First-principles data

HSE06 ΔSCF on r²SCAN geometries run on a-InGaZnO4, Zn atom (neighbours O at 1.88, 1.89 and 1.94 Å; nearest metal Zn at 2.84 Å; 2.19 Å from the defect) at an O vacancy (charge +2; the missing O was bonded to 2 In and 2 Zn; nearest metals Zn at 2.2 Å, In at 2.4 Å, In at 2.4 Å, Ga at 3.0 Å and Zn at 3.5 Å) (remark: not checked against measurements; a learned potential made the glass; includes a lasting rearrangement of the glass; without the cell's charged background, about 0.2 eV higher per unit of positive charge) finished: Zn 2p BE shift vs. mean Zn BE of the defect-free film = 0.90 eV